DFT results

monoclinic SrWN3 (No. 12) was studied in r2SCAN, where its B_0 equals 103 GPa.
Within r2SCAN, tetragonal LaFe4Al8 (No. 139) is found to have a B_0 of 107 GPa.
Within r2SCAN+rVV10, BaMg2S3 (Cmcm) is found to have a B_0 of 52 GPa.
cubic Cu6CrO8Cl (No. 225) was studied in r2SCAN+U, where its B_0 equals 169 GPa.
Within r2SCAN+rVV10, tetragonal Y2GeO2 (No. 139) is found to have a B_0 of 74 GPa.
Within r2SCAN, tetragonal ScNiIrSi3 (No. 139) is found to have a B_0 of 154 GPa.
CuAu-ordered Ga2AsP (P-4m2) was studied in r2SCAN, where its B_0 equals 80 GPa.
Within r2SCAN, orthorhombic TaMo7 (No. 71) is found to have a B_0 of 265 GPa.
orthorhombic Sb4S3 (No. 62) was studied in r2SCAN, where its B_0 equals 7 GPa.
cubic ThB6 (No. 221) was studied in r2SCAN, where its B_0 equals 204 GPa.
Within r2SCAN+U, ilmenite-type NiMnO3 (R-3) is found to have a B_0 of 206 GPa.
Within r2SCAN, Y2S3 (R-3c) is found to have a B_0 of 76 GPa.
Within r2SCAN+rVV10, tetragonal LaZnSbO (No. 129) is found to have a B_0 of 69 GPa.
cubic Ta2Co6C (No. 225) was studied in r2SCAN, where its B_0 equals 241 GPa.
Within r2SCAN+rVV10, cubic In8BiAs7 (No. 216) is found to have a B_0 of 56 GPa.
monoclinic Ba2MgO3 (No. 15) was studied in r2SCAN, where its B_0 equals 78 GPa.